Simulation summary

formula	space group	system	functional	cleavage energy E_cl [J/m2]
tin dioxide	#186	two-dimensional (2D) nanosheet, 3 layers thick	r2SCAN+D3(BJ)	0.42
NbMoSe4	Pmma	sheet, 1 layer	r2SCAN+D3(BJ)-ATM	0.35
ordered W0.5Mo0.5SSe	#8	two-dimensional (2D) nanosheet, 3 layers thick	r2SCAN+D3(BJ)	0.47
Ga2SeS	P-3m1	sheet, 1 layer	PBEsol+D3(BJ)	0.45
Ta2PdS3Se3	#8	two-dimensional (2D) nanosheet, 2 layers thick	PBE+D3(BJ)	0.55
ordered W0.25Mo0.75Se0.5Te1.5	#6	two-dimensional (2D) nanosheet, 2 layers thick	PBE+D3(BJ)	0.57
Sn2VSSe5	#8	two-dimensional (2D) nanosheet, 2 layers thick	r2SCAN+rVV10	0.31
Ge2SSe	Pmc21	sheet, 1 layer	rev-vdW-DF2	0.50